Computed values

copper aluminum ditelluride [I4̄2d], ruthenium dopant on a copper site (Ru_Cu), sublattice concentration 1/8 | DFT (r2SCAN) | energy of substitution: 2.08 eV